Simulation summary

crystal; space group; case; theory; remark; result
(100) Sr2ZnBiP surface; P21/m; P termination above Sr, from the bulk band edges; r2SCAN+rVV10; -; ionization potential 3.24 eV
Sr2Ge3O8; C2/m; point defect O_i; r2SCAN with HSE06 band edges; -; "ε(+2/+1) − Ev 0.52 eV; Ec − ε(+2/+1) 4.15 eV; ε(+1/0) − Ev 1.17 eV; Ec − ε(+1/0) 3.50 eV; ε(0/-2) − Ev 3.15 eV; Ec − ε(0/-2) 1.52 eV"
cadmium(II) telluride (CdTe); F-43m; V_Cd-mediated Sc_Cd diffusion, zinc-blende, q = -1; hybrid DFT (HSE06); -; "migration barrier in all three dimensions 1.06 eV; highest transition-state energy among solute hops 0.82 eV"
tritin tetraoxide (Sn3O4); P21/c; point defect N_O, Wyckoff 4e, x = 0.1, y = 0.2, z = 0.72; hybrid DFT (HSE06); further charges may be stable; "ε(0/-1) − Ev 0.69 eV; Ec − ε(0/-1) 1.82 eV"
RbNa7Co2O6; C2/m; (001) surface, ending in half a plane of Rb over NaO; r2SCAN+U; -; surface energy per unit area 0.48 J/m2
Pd2Te3; R-3m; -; r2SCAN+rVV10; -; distance between the nearest palladium and tellurium atoms 2.67 angstrom
Ag2CdSnSe2S2; Fmm2; -; r2SCAN+rVV10; -; "energy above hull (E_hull) 24 meV atom⁻¹; cohesive energy (E_coh) 3.24 eV/atom; D_calc 5.39 g cm⁻³; ΔEf with SOC -0.401 eV/atom"
(110) HfTi2Pd4Sb4 surface; I-42m; HfPd2Sb2 termination above Pd, from the bulk band edges; DFT (r2SCAN); -; ionization potential 4.72 eV
strontium tin oxide (SrSnO3); Imma; point defect H_i; DD-RSH-CAM; The perfect crystal gains by a distortion that a defect or a carrier set off in another calculation, so it is probably unstable at 0 K, and these numbers are for the undistorted form; "ε(+1/0) − Ev 4.79 eV; Ec − ε(+1/0) 0.02 eV"
(10-10) Ba2Zn2O2TeSe surface; P3m1; a half-occupied layer of Zn2O2 termination above BaTe, from the bulk band edges; hybrid DFT (HSE06); -; CBM depth below vacuum 2.62 eV
In4As3Se; I-42m; dilute Cu solute; r2SCAN+rVV10; "it replaces In; with a chemical potential of -0.58 eV for the replaced atom"; solution energy E_sol (elemental solute reference) -1.39 eV
2H-moly disulfide; -; F_S-P_S associate; hybrid DFT (HSE06); -; "μ_spin(q = 0) 0 μ_B; μ_spin(q = -1) 1 μ_B"